PET-MAD-S 1.6 (machine-learned potential) run on MoW₂B₆ (R3̄m) finished: shear modulus (Hill average) = 126.7 GPa, Young's modulus (Hill average) = 322.1 GPa, Poisson's ratio (Hill average) = 0.271, longitudinal speed of sound in a polycrystal = 6.015 km/s, transverse speed of sound in a polycrystal = 3.370 km/s, elastic Debye temperature = 542.1 K